According to r²SCAN+rVV10, orthorhombic Rb₂CuAs (space group Cmcm) has a distance between the nearest copper and arsenic atoms of 2.32 Å and a Rb–Rb nearest-neighbor distance of 3.51 Å. At the r2SCAN level, monoclinic CaMgF₄ (space group C2/c) shows a distance between the nearest magnesium and fluorine atoms of 1.93 Å and a distance between the nearest calcium and fluorine atoms of 2.27 Å. At the r2SCAN level, Sc11Rh4Al9 (space group Cmmm) shows a distance between the nearest scandium and rhodium atoms of 2.60 Å, a distance between the nearest rhodium and aluminum atoms of 2.74 Å and a distance between the nearest scandium and aluminum atoms of 2.93 Å. According to r2SCAN, PtAg5Au4 (space group P4/mmm) has a distance between the nearest platinum and silver atoms of 2.85 Å, an Ag–Ag nearest-neighbor distance of 2.86 Å and an Au–Au nearest-neighbor distance of 2.86 Å. At the r2SCAN level, tetragonal HfPtGa₅ (space group P4/mmm) shows a distance between the nearest platinum and gallium atoms of 2.56 Å, a Ga–Ga nearest-neighbor distance of 2.82 Å and a distance between the nearest hafnium and gallium atoms of 2.85 Å. According to r²SCAN+rVV10, orthorhombic Bi₂CuZrS₅ (space group Cmc2₁) has a distance between the nearest copper and sulfur atoms of 2.28 Å, a distance between the nearest zirconium and sulfur atoms of 2.46 Å and a distance between the nearest bismuth and sulfur atoms of 2.66 Å. At the r2SCAN level, orthorhombic PbOsO₄ (space group Cmcm) shows a distance between the nearest osmium and oxygen atoms of 1.89 Å and a distance between the nearest lead and oxygen atoms of 2.43 Å. According to r²SCAN+U, orthorhombic TlMn₂OsO₈ (space group Cmmm) has a distance between the nearest osmium and oxygen atoms of 1.89 Å, a distance between the nearest manganese and oxygen atoms of 1.90 Å and a distance between the nearest thallium and oxygen atoms of 2.09 Å. According to r²SCAN+U, tetragonal Ba₂InPuO₆ (space group I4/m) has a distance between the nearest plutonium and oxygen atoms of 2.13 Å, a distance between the nearest indium and oxygen atoms of 2.17 Å and a distance between the nearest barium and oxygen atoms of 2.82 Å. According to r2SCAN, tetragonal Hf₁₀VSb₅ (space group I422) has a Hf–Hf nearest-neighbor distance of 2.78 Å, a distance between the nearest vanadium and antimony atoms of 2.78 Å, a distance between the nearest hafnium and vanadium atoms of 2.86 Å and a distance between the nearest hafnium and antimony atoms of 2.90 Å. At the r2SCAN level, tetragonal Zr₂Cu₂In (space group P4/mbm) shows a Cu–Cu nearest-neighbor distance of 2.47 Å, a distance between the nearest zirconium and copper atoms of 2.73 Å and a distance between the nearest copper and indium atoms of 2.82 Å. According to r2SCAN, tetragonal La₂Pd₃AuSb₄ (space group P4̄m2) has a distance between the nearest palladium and antimony atoms of 2.60 Å, a distance between the nearest gold and antimony atoms of 2.74 Å and a distance between the nearest lanthanum and palladium atoms of 3.49 Å. At the r2SCAN level, rhombohedral Y₈GeAs₃Se₄ (space group R3̄m) shows a distance between the nearest yttrium and germanium atoms of 2.84 Å, a distance between the nearest yttrium and arsenic atoms of 2.86 Å and a distance between the nearest yttrium and selenium atoms of 2.95 Å. According to r²SCAN+U+rVV10, monoclinic CrTiCl₆ (space group C2/c) has a distance between the nearest chromium and chlorine atoms of 2.35 Å and a distance between the nearest titanium and chlorine atoms of 2.42 Å. According to r2SCAN, GdZn2 (space group Imma) has a Zn–Zn nearest-neighbor distance of 2.57 Å and a distance between the nearest gadolinium and zinc atoms of 3.06 Å. At the r2SCAN level, Sc3PdIn3Ge2 (space group P-62m) shows a distance between the nearest indium and germanium atoms of 2.71 Å, a distance between the nearest palladium and indium atoms of 2.72 Å and a distance between the nearest scandium and palladium atoms of 2.92 Å. According to r2SCAN, rhombohedral YNiIr₂Al₄ (space group R3̄m) has a distance between the nearest nickel and aluminum atoms of 2.42 Å, a distance between the nearest iridium and aluminum atoms of 2.51 Å and a distance between the nearest yttrium and aluminum atoms of 3.04 Å. According to r2SCAN, orthorhombic Cu₅In (space group Cmmm) has a Cu–Cu nearest-neighbor distance of 2.50 Å and a distance between the nearest copper and indium atoms of 2.68 Å. According to r2SCAN, tetragonal PtIrO₄ (space group I4₁md) has a distance between the nearest iridium and oxygen atoms of 1.95 Å and a distance between the nearest platinum and oxygen atoms of 1.98 Å. At the r²SCAN+U level, NiRhF4 (space group P-1) shows a distance between the nearest nickel and fluorine atoms of 1.92 Å and a distance between the nearest rhodium and fluorine atoms of 1.94 Å. According to r2SCAN, Ca2Ni2Si (space group Immm) has a distance between the nearest nickel and silicon atoms of 2.31 Å and a distance between the nearest calcium and nickel atoms of 2.96 Å. According to r2SCAN, orthorhombic Ba₂OF₂ (space group Ibam) has a distance between the nearest barium and oxygen atoms of 2.52 Å and a distance between the nearest barium and fluorine atoms of 2.71 Å. According to r2SCAN, tetragonal MnFe₂P (space group I4̄) has a distance between the nearest iron and phosphorus atoms of 2.29 Å and a distance between the nearest manganese and phosphorus atoms of 2.30 Å. According to r²SCAN+rVV10, AgBiPdSe3 (space group P212121) has a distance between the nearest palladium and selenium atoms of 2.44 Å, a distance between the nearest silver and selenium atoms of 2.60 Å and a distance between the nearest bismuth and selenium atoms of 2.76 Å.